Calculated properties

When hexagonal CaCu3Si2 in P6/mmm, No. 191 is calculated with SevenNet-l3i5 (machine-learned potential), the volume is 15.4 Å³ per atom.
We ran sX-LDA on WGeO4 in Pnna (+2% biaxial strain in the (001) plane, other dimensions held) and found that its calculated smallest direct gap is 1.802 eV.